DFT results

DFT-LDA gives a sheet of SiTe2 (P-3m1) (3 layers) a density of states within about 0.2 eV of the Fermi level of 0.486 states/eV per atom.